Within PBEsol, InCu [C2/m] is found to have a N(E) within ~0.4 eV of EF of 0.241 states/eV per atom.
Within SCAN+rVV10, neutral antisite Ni on the Ti sublattice in Al2Cu4NiTi [Pmmm] (32-atom cell, chemical potentials of the pure elements) (remark: doubtful: it includes the strain energy of another functional's geometry) is found to have an E_f of 0.4 eV.
Within HISS, Ni9Si2Sb [P4/mmm] is found to have a K0 of 231 GPa.
A Sc dopant on an Al site (6-fold site) in Al3Pt2 [P-3m1] (sublattice concentration 1/18) was studied in r2SCAN+SOC (remark: doubtful: it includes the strain energy of another functional's geometry), where its substitution energy E_sub equals 0.1 eV.